Calculated properties

[RPBE at r²SCAN's lattice] low quartz (silica), nearest-neighbor C(Si)–C(O) pair, charge +1, C1 symmetry: mean distance from C to 2 O neighbours (for the defect's C with the shorter distance to its nearest O) = 1.295 Å, bond length C-O (the 3rd shortest at the defect) = 1.350 Å
[HSE06 at r²SCAN's lattice] monoclinic hafnia in P21/c, nearest-neighbor Ti(Hf)–C(O) pair, charge +2, at a 3-fold site of O, C1 symmetry: mean distance from C to 2 O neighbours (for the defect's C) = 1.458 Å